{"formula": "cubic AgInAl4Se8 (100)", "sg": "F-43m", "xc": "r2SCAN meta-GGA", "surface energy γ [J/m²]": 0.35}
{"formula": "orthorhombic SrLaInO4 (001)", "sg": "Pca21", "xc": "r2SCAN meta-GGA", "surface energy γ [J/m²]": 1.02}
{"formula": "KSrTa2O6", "sg": "P4/mmm", "case": "(001) surface", "xc": "r2SCAN+rVV10", "surface energy γ [J/m²]": 1.46}
{"formula": "rhombohedral Fe4CoGa2 (0001)", "sg": "R-3m", "case": "another cut", "xc": "r2SCAN meta-GGA", "surface energy γ [J/m²]": 1.76}
{"formula": "triclinic Pd13B2 (01-2)", "sg": "P-1", "xc": "r2SCAN meta-GGA", "surface energy γ [J/m²]": 1.74}
{"formula": "cubic CdTe (331)", "xc": "r2SCAN meta-GGA", "remark": "may be polar", "surface energy γ [J/m²]": 0.38}
{"formula": "triclinic Ti7V(CO3)16 (-111)", "sg": "P-1", "xc": "r2SCAN meta-GGA", "surface energy γ [J/m²]": 0.49}
{"formula": "tetragonal La3Rh2B2N3 (112)", "sg": "I4/mmm", "xc": "r2SCAN meta-GGA", "surface energy γ [J/m²]": 1.20}
{"formula": "rh-In2O3 (0001)", "xc": "r2SCAN+rVV10", "surface energy γ [J/m²]": 1.57}
{"formula": "hexagonal Cs6MgO4 (30-31)", "sg": "P63mc", "xc": "r2SCAN+rVV10", "remark": "perhaps lowered by a distortion", "surface energy γ [J/m²]": 0.30}
{"formula": "LaPt3Ga2", "sg": "P6/mmm", "case": "(10-11) surface", "xc": "r2SCAN meta-GGA", "surface energy γ [J/m²]": 1.27}
{"formula": "chalcopyrite BeGeP2 (112)", "xc": "r2SCAN meta-GGA", "remark": "may be polar", "surface energy γ [J/m²]": 1.33}
{"formula": "Sc3S", "sg": "Cmcm", "case": "(023) surface", "xc": "r2SCAN+rVV10", "surface energy γ [J/m²]": 1.27}
{"formula": "tetragonal Th2Tl (101)", "sg": "I4/mcm", "xc": "r2SCAN meta-GGA", "surface energy γ [J/m²]": 1.11}
{"formula": "Na3GdI2Br4", "sg": "C2", "case": "(021) surface", "xc": "r2SCAN meta-GGA", "surface energy γ [J/m²]": 0.17}
{"formula": "monoclinic Sc4Rh2In5 (10-1)", "sg": "P2/m", "xc": "r2SCAN meta-GGA", "surface energy γ [J/m²]": 1.04}
{"formula": "rhombohedral Zn3In2Se6 (10-10)", "sg": "R3", "xc": "r2SCAN+rVV10", "surface energy γ [J/m²]": 0.59}
{"formula": "tetragonal Cu3Au4Al (116)", "sg": "I4/mmm", "xc": "r2SCAN meta-GGA", "surface energy γ [J/m²]": 1.20}
{"formula": "monoclinic Gd2MoO6 (241)", "sg": "C2/c", "xc": "r2SCAN+rVV10", "surface energy γ [J/m²]": 1.20}
{"formula": "orthorhombic ordered Hg0.75Cd0.25Se (100)", "sg": "Pmn21", "xc": "r2SCAN+rVV10", "surface energy γ [J/m²]": 0.31}
{"formula": "tetragonal Pt5GaP (111)", "sg": "P4/mmm", "xc": "r2SCAN meta-GGA", "surface energy γ [J/m²]": 1.58}
{"formula": "rhombohedral Y2Co3Si (10-11)", "sg": "R-3m", "xc": "r2SCAN meta-GGA", "surface energy γ [J/m²]": 1.47}
{"formula": "Cs2HfSe3", "sg": "Cmcm", "case": "(201) surface", "xc": "r2SCAN+rVV10", "surface energy γ [J/m²]": 0.32}
{"formula": "Co4Ga13", "sg": "C2/m", "case": "(20-1) surface, no spin", "xc": "r2SCAN meta-GGA", "surface energy γ [J/m²]": 0.77}
{"formula": "tetragonal Sc4RhIn3 (104)", "sg": "P4/mmm", "xc": "r2SCAN meta-GGA", "surface energy γ [J/m²]": 1.15}
{"formula": "tetragonal SrGaN (001)", "sg": "P4/nmm", "xc": "r2SCAN meta-GGA", "surface energy γ [J/m²]": 0.69}
{"formula": "rhombohedral BaCu2Ga (11-26)", "sg": "R-3m", "xc": "DFT (PBEsol)", "surface energy γ [J/m²]": 0.88}
{"formula": "hexagonal Ni7B3 (10-11)", "sg": "P63mc", "case": "no spin", "xc": "r2SCAN meta-GGA", "surface energy γ [J/m²]": 2.50}
{"formula": "cubic Lu2CdO4 (100)", "sg": "Fd-3m", "xc": "r2SCAN meta-GGA", "surface energy γ [J/m²]": 1.21}
{"formula": "cubic MnNi7 (110)", "sg": "Fm-3m", "xc": "r2SCAN meta-GGA", "surface energy γ [J/m²]": 2.43}
{"formula": "Heusler Pd2TiSn (111)", "xc": "r2SCAN meta-GGA", "surface energy γ [J/m²]": 1.37}
{"formula": "Cr2GaN MAX phase (10-12)", "xc": "r2SCAN meta-GGA", "surface energy γ [J/m²]": 1.62}